Mg₄N₆SnTa in C2, No. 5 | r²SCAN | compression modulus: 177 GPa
Pd15Se2 in P-4m2 | r²SCAN | density: 10.50 g/cc | formation energy with respect to competing phases: 38 meV per atom | atomization energy per atom: 3.98 eV per atom | total DOS at the Fermi energy: 1.06 per eV per atom
CsEuF₄ in Pnma, No. 62 | r²SCAN (remark: the magnetic order is undecided) | magnetic moment per atom: 1.0 Bohr magnetons per atom
Gd₈Hf₈O₂₇ in P4̄m2, No. 115 | HSE06 | calculated band gap with SOC: 1.49 eV